Simulation summary

With SevenNet-l3i5 (machine-learned potential), we obtain for CoPtPdZn (Pmm2) (-1% biaxial strain in the (100) plane) a strain energy of 2.002 meV/atom and an average in-plane stress (σ_xx + σ_yy)/2 (tensile > 0) of -2.274 GPa.
Calculations on Zn₂SSe (P-4m2) (+2.4% uniaxial strain along [001], other dimensions held) with Stillinger-Weber (force field) yield a strain energy of 4.821 meV/atom and a uniaxial stress (+ tensile, − compressive) of 2.962 GPa.
Calculations on MgZn₃O₄ (P3m1) (-1% biaxial strain in the (0001) plane) with PET-MAD-S 1.6 (machine-learned potential) yield a strain energy of 1.645 meV/atom and an average in-plane stress (σ_xx + σ_yy)/2 (tensile > 0) of -2.254 GPa.
Calculations on PdCrO2 (C2/m) (-2.25% biaxial strain in the (010) plane) with GGA-PBE (remark: doubtful) yield a strain energy of 14.73 meV/atom.
Calculations on TaNbO₅ (P2/m) (-1.5% uniaxial strain along [010]) with GGA-PBEsol yield a strain energy of 1.960 meV/atom and a uniaxial stress (+ tensile, − compressive) of -1.905 GPa.
Calculations on CdCl₂ (R-3m) (+1.5% uniaxial strain along [1-100], other dimensions held) with DFT-LDA yield a strain energy of 1.049 meV/atom and a uniaxial stress (+ tensile, − compressive) of 0.961 GPa.
With GGA-PBE, we obtain for RuPdGe2 (Pmn21) (+1.5% biaxial strain in the (100) plane, other dimensions held) a strain energy of 8.334 meV/atom and an average in-plane stress (σ_xx + σ_yy)/2 (tensile > 0) of 5.511 GPa.
With MACE-MPA-0 (machine-learned potential), we obtain for In₂GaAl₂P₅ (Cm) (+2.25% biaxial strain in the (100) plane, other dimensions held) a strain energy of 13.60 meV/atom and an average in-plane stress (σ_xx + σ_yy)/2 (tensile > 0) of 4.004 GPa.
With EAM (force field), we obtain for CsCl-type MgPd (+1% uniaxial strain along [001]) a strain energy of -0.081 meV/atom and a uniaxial stress (+ tensile, − compressive) of -0.149 GPa.
Calculations on CdZn₆Se₃Te₄ (R3m) (+3% biaxial strain in the (0001) plane, other dimensions held) with PET-MAD-S 1.6 (machine-learned potential) yield a strain energy of 16.40 meV/atom and an average in-plane stress (σ_xx + σ_yy)/2 (tensile > 0) of 3.053 GPa.
With vdW-DF2, we obtain for α-NaCoO₂ (+1.6% uniaxial strain along [1-100]) a strain energy of 2.056 meV/atom and a uniaxial stress (+ tensile, − compressive) of 4.006 GPa.
Calculations on GaCrP (P-62m) (+1.6% uniaxial strain along [1-100], other dimensions held) with MACE-MPA-0 (machine-learned potential) yield a strain energy of 0.929 meV/atom and a uniaxial stress (+ tensile, − compressive) of 1.367 GPa.
With r²SCAN, we obtain for LaLuSi₂O₇ (C2) (+4.5% shear strain between [100] and [010]) a strain energy of 4.024 meV/atom and a shearing stress (τ) of 2.150 GPa.
With DFT-LDA, we obtain for Na₄SSe (P4/mmm) (-1% biaxial strain in the (001) plane) a strain energy of 0.713 meV/atom and an average in-plane stress (σ_xx + σ_yy)/2 (tensile > 0) of -0.623 GPa.
Calculations on RuCo₅ (C2/m) (-1% biaxial strain in the (100) plane) with PET-OMat-S (machine-learned potential) yield a strain energy of 2.904 meV/atom and an average in-plane stress (σ_xx + σ_yy)/2 (tensile > 0) of -4.150 GPa.
Calculations on MnBr₂ (C2/m) (+3% shear strain between [010] and [001]) with LDA (VWN) (remark: doubtful: it includes the strain energy of another functional's geometry) yield a strain energy of 0.115 meV/atom.